Simulation summary

| Crystal | Symmetry | Case | Theory | Remark | Static ε_r |
|---|---|---|---|---|---|
| orthorhombic BiSbIn2O6 | Pmn21 | +2% uniaxial strain along [001], other dimensions held | DFT (r2SCAN) | - | 28 |
| monoclinic ordered Cs2SiAs0.5P1.5 | Cm | - | DFT (r2SCAN) | - | 9 |
| triclinic ordered Al1.5Ga0.5S3 | P1 | - | DFT (r2SCAN) | - | 8 |
| rhombohedral scandium(III) selenide | R-3 | - | DFT-PBEsol | doubtful | 24 |
| monoclinic K2HfF4Cl2 | C2/m | - | DFT-PBEsol | - | 8 |
| cubic Sr6ZrO8 | Fm-3m | +4.5% uniaxial strain along [111] | DFT (r2SCAN) | - | 15 |
| cubic Tl3VSe4 | I-43m | +1.5% biaxial strain in the (111) plane | DFT (r2SCAN) | - | 22 |
| hexagonal LaLiO2 | P63/mmc | - | DFT (r2SCAN) | - | 14 |
| rhombohedral ordered Sc0.4In0.4Al0.2N | R3m | at 8 GPa | DFT-PBEsol | - | 32 |
| RbLi2YCl6 | R-3 | at 6 GPa | r²SCAN+D3(BJ)-ATM | - | 7 |
| monoclinic ordered K0.5Li0.5TlO | Cm | - | DFT (r2SCAN) | - | 10 |
| monoclinic ZnN6 | C2 | +2% uniaxial strain along [100] | DFT (r2SCAN) | - | 5 |